Simulation summary

Al substituting for Co at the coincidence interface of Si-terminated CoSi2(111) with N-terminated WC-type TaN(0001) (one solute atom per 0.86 nm², with TaN strained -2.2% and -2.2% to fit a 7:12 surface-cell match at 10.9° rotation) was studied in r2SCAN (remark: not checked against measurements; an idealized interface, with no sites tried inside the TaN; a lower structure may exist; the clean interface may be only metastable; the conductor would break within itself first; the fracture surfaces are metastable), where its energy to move a solute from a substitutional site in bulk CoSi<sub>2</sub> to the CoSi<sub>2</sub> fracture surface (negative if bound) equals -1.80 eV.

Within PBEsol (partly with r²SCAN force constants) + T-matrix and Boltzmann transport, Pt on C's site in C [Fd-3m] (charge +2, no free-carrier scattering, 1e20 defects/cm³) (remark: the same calculation in r2SCAN missed its lab check on dopants that give free carriers; from a small supercell, whose images affect the defect strongly) is found to have a lattice thermal conductivity reduction at 300 K of 79 % and a 300 K thermal resistivity rise due to defects of 1.7 m K/kW.